r²SCAN+rVV10 gives the band of the Si-O stretch of OH bonded to Si (the higher in wavenumber of 2 such; one mode per cell) at the reacting site after the step O-SiMe3* + ZrCp(NMe2)3 → O-Zr(C5H5)(NMe2)2* + SiMe3(NMe2) (earlier: SiMe3(NMe2) binds at O-H and loses NMe2 as HNMe2) on α-cristobalite SiO2(101) with a single-silanol density of 4.9 nm⁻² (1.6 nm² cell) (remark: the product may have lower forms) a ⟨d⟩ of the stretching bonds of 1.609 Å and a Cartesian spring constant between the bonded atoms along the internuclear axis of 27.7 eV/Å².